Computed values

Formula, Symmetry, Method, Calculated minimum direct band gap [eV]
Sr2GaSbO6, I4/m, HSE06, 3.21